First-principles data

When Cd4S3Se (I4/mmm) (-1% uniaxial strain along [100]) is calculated with r2SCAN-L, the atomic volume is 21.1 Å³ per atom.
When SrAgZnAl2 (Imm2) is calculated with PBEsol, the computed bandgap energy is 0.00 eV.
We ran r2SCAN on VMn2Cd (Cmmm) (remark: doubtful) and found that its atomic volume is 16.0 Å³ per atom.
When TaZrN2 (P-62m) is calculated with PET-OMAD-S (machine-learned potential) (remark: without LO-TO splitting), the ω_max(Γ) is 609 cm⁻¹.